Calculated properties

According to HSE06 on r²SCAN geometries, an O atom (bonded to 1 In and 3 Ga; 3.38 Å from the defect) at an O vacancy (charge +2; the missing O was bonded to 2 In and 2 Ga; nearest metals In at 2.0 Å, Ga at 2.3 Å, Ga at 2.4 Å, In at 2.5 Å and In at 3.5 Å) in amorphous indium gallium oxide with an atomic In:Ga ratio of 1:2 (remark: such values missed their lab check; a learned potential made the glass) has a quadrupole coupling C_Q of ¹⁷O of 1.62 MHz.
At the r2SCAN level, an O atom (bonded to 1 In and 2 Ga; to 2 In and 2 Ga without the defect; 2.22 Å from the defect) at an O vacancy holding two H (charge +2; as one H on metal and a hydroxyl; the missing O was bonded to 2 In and 2 Ga; nearest metals Ga at 1.9 Å, Ga at 2.4 Å, In at 2.5 Å, In at 3.0 Å and In at 3.4 Å) in amorphous In-Ga-Zn oxide (In:Ga:Zn = 2:3:1) (remark: such values missed their lab check; a learned potential made the glass) shows a quadrupole coupling C_Q of ¹⁷O of 5.43 MHz and a field-gradient asymmetry η of 0.27.
At the HSE06 on r²SCAN geometries level, an O atom (bonded to 3 In; 3.19 Å from the defect) at interstitial H (charge -1; as a hydroxyl; nearest metals Zn at 2.5 Å, In at 2.8 Å, In at 3.0 Å, In at 3.1 Å and Zn at 3.2 Å) in amorphous In-Ga-Zn-O (In:Ga:Zn = 2:1:2) (remark: such values missed their lab check; a learned potential made the glass; metals trap two of the electrons, and in HSE06 such forms are almost never as stable as charge +1) shows a quadrupole coupling C_Q of ¹⁷O of 3.11 MHz.
At the r2SCAN level, an O atom (of a hydroxyl; neighbours Zn at 2.06 Å (which has 4 O), In at 2.08 Å (5 O), Zn at 2.14 Å (5 O); H at 1.037 Å; 1.04 Å from the defect) at interstitial H (charge +1; as a hydroxyl; nearest metals In at 2.4 Å, Zn at 2.4 Å, Zn at 2.5 Å, Zn at 2.6 Å and Zn at 2.7 Å) in amorphous In-Ga-Zn-O (In:Ga:Zn = 2:1:3) (remark: such values missed their lab check; a learned potential made the glass) shows a quadrupole coupling C_Q of ¹⁷O of 3.63 MHz and a field-gradient asymmetry η of 0.47.
According to r2SCAN, an O atom (bonded to 4 In at 2.12 to 2.24 Å) in amorphous In-Ga-Zn oxide (In:Ga:Zn = 2:1:1) (defect-free, quenched sample 8) (remark: such values missed their lab check; a learned potential made the glass) has a quadrupole coupling C_Q of ¹⁷O of -2.37 MHz and a field-gradient asymmetry η of 0.63.
According to LAK on r²SCAN geometries, an O atom (bonded to 1 In and 2 Ga; 3.35 Å from the defect) at an O vacancy (charge +2; the missing O was bonded to 3 Ga; nearest metals Ga at 2.0 Å, Ga at 2.2 Å, Ga at 2.3 Å, Ga at 3.2 Å and In at 3.5 Å) in amorphous In-Ga oxide (In:Ga = 1:1) (remark: such values missed their lab check; a learned potential made the glass) has a quadrupole coupling C_Q of ¹⁷O of 5.16 MHz.
At the LAK on r²SCAN geometries level, an O atom (bonded to 4 Zn; 3.71 Å from the defect) at interstitial H (charge +1; as a hydroxyl; nearest metals Zn at 2.3 Å, Zn at 2.3 Å, Zn at 2.5 Å, Zn at 2.6 Å and Zn at 2.6 Å) in amorphous gallium zinc oxide with an atomic Ga:Zn ratio of 1:5 (remark: such values missed their lab check; a learned potential made the glass; the sign means little, as η is near 1) shows a quadrupole coupling C_Q of ¹⁷O of -1.50 MHz.
At the HSE06 on r²SCAN geometries level, an O atom (bonded to 2 Ga and 2 Zn at 1.91 to 2.01 Å) in amorphous gallium zinc oxide with an atomic Ga:Zn ratio of 1:1 (melt-quench model no. 8, without defects) (remark: such values missed their lab check; a learned potential made the glass; the sign means little, as η is near 1) shows a quadrupole coupling C_Q of ¹⁷O of 2.02 MHz.
According to HSE06 on r²SCAN geometries, an O atom (bonded to 2 In and 1 Zn at 1.98 to 2.08 Å) in amorphous indium zinc oxide with an atomic In:Zn ratio of 1:2 (melt-quench model no. 6, without defects) (remark: such values missed their lab check; a learned potential made the glass) has a quadrupole coupling C_Q of ¹⁷O of -4.32 MHz.
According to HSE06 on r²SCAN geometries, an O atom (bonded to 4 In; 3.11 Å from the defect) at an O vacancy (charge 0; the missing O was bonded to 4 In; nearest metals In at 1.8 Å, In at 2.1 Å, In at 2.2 Å, In at 2.8 Å and In at 3.5 Å) in amorphous In-Ga-Zn oxide (In:Ga:Zn = 4:1:1) (remark: such values missed their lab check; a learned potential made the glass; includes a lasting rearrangement of the glass) has a quadrupole coupling C_Q of ¹⁷O of -1.32 MHz.
According to r2SCAN, an O atom (bonded to 4 Zn; 2.99 Å from the defect) at interstitial H (charge -1; as a hydroxyl; nearest metals Zn at 2.3 Å, Zn at 2.5 Å, Zn at 2.5 Å, Zn at 2.6 Å and Zn at 2.9 Å) in amorphous In-Ga-Zn-O (In:Ga:Zn = 1:1:4) (remark: such values missed their lab check; a learned potential made the glass; metals trap two of the electrons, and in HSE06 such forms are almost never as stable as charge +1; includes a lasting rearrangement of the glass) has a quadrupole coupling C_Q of ¹⁷O of -1.22 MHz and a field-gradient asymmetry η of 0.29.
According to HSE06 on r²SCAN geometries, an O atom (bonded to 2 Ga and 1 Zn; 2.49 Å from the defect) at interstitial H (charge -1; as a hydroxyl; nearest metals Ga at 2.3 Å, Zn at 2.5 Å, Ga at 2.7 Å, Zn at 2.8 Å and Ga at 2.9 Å) in amorphous gallium zinc oxide with an atomic Ga:Zn ratio of 2:1 (remark: such values missed their lab check; a learned potential made the glass; metals trap two of the electrons) has a quadrupole coupling C_Q of ¹⁷O of 6.30 MHz.